DFT results

* HfSi5C6 (space group R3), ε_biax = -1.5% in the (0001) plane: GW (G0W0@PBE) calculated minimum direct energy gap 2.835 eV
* CaMnSi2O6 (space group R-3), uniaxial ε_[11-20] = -3%, ε⊥ = 0: DFT-HSE06 (remark: without LO-TO splitting) highest phonon wavenumber at q = 0 (without LO–TO splitting) 1113 cm⁻¹
* K2Cd2SPo2 (space group C2/m): DFT-r2SCAN average electron effective mass 0.15 m₀
* La3CoSn (space group Pm-3m): SevenNet-l3i5 (machine-learned potential) mean atomic volume 31 Å3/atom